compound, space group, case, method, result, measured
IrTeCl, P63mc, -, r²SCAN+rVV10, heat of formation -0.46 eV atom⁻¹, -
CrMnRuAl, F-43m, -, r2SCAN, bulk elastic modulus 151 GPa, -
GdMg7Rh2, P2/m, -, r2SCAN, heat of formation -0.26 eV atom⁻¹, -
YCu2Be3, P6/mmm, -, r2SCAN, shear modulus of elasticity 63.7 GPa; E-modulus 161 GPa, -
AuScO2, R-3m, -, HSE06, cell volume per atom 13.8 Å3/atom, -
PtSnI6, R3, -, vdW-DF2, magnetization M 0.00 Bohr magnetons per atom, -
EuAgBi, P63mc, -, r2SCAN, shear modulus of elasticity 26 GPa; E-modulus 65 GPa, -
AgCuSiS3, Cc, -, r²SCANh, cell volume per atom 19.2 Å3/atom, -
GdMg6Rh3, P6/mmm, -, r2SCAN, heat of formation -0.33 eV atom⁻¹, -
TaS2, P-3m1, -, PBE, heat of formation -1.04 eV atom⁻¹, "TaS2 (phase not stated): formation enthalpy = -84.6 kcal/mol, or -1.22 eV/atom (298 K)"
cubic Rb3Sb, -, -, r2SCAN, magnetization M 0.00 Bohr magnetons per atom, -
CaFe2O4, Fd-3m, compare: mixture, RPBE, volume V from the Hammer–Hansen–Nørskov functional (RPBE) 12.74 Å3/atom; RPBE formation energy -1.557 eV atom⁻¹; largest atomic magnetic moment calculated with the RPBE functional 3.72 μ_B, CaFe2O4 (Pnma): formation enthalpy = -2.251 eV/atom (298 K)
Cs3TaS4, I-43m, -, r²SCAN+rVV10, ρ_calc 4.06 g/cm^3; energy above the convex hull of competing phases 69 meV/atom; E_coh per atom 4.35 eV atom⁻¹, -
K2MgZnF6, P4/mmm, -, HSE06, heat of formation -3.06 eV atom⁻¹, -
PbC6ClF, P1, -, r²SCAN+rVV10, bulk elastic modulus 86 GPa, -
MnGeTeO6, P42nm, -, r2SCAN, shear modulus of elasticity 93 GPa; E-modulus 241 GPa, -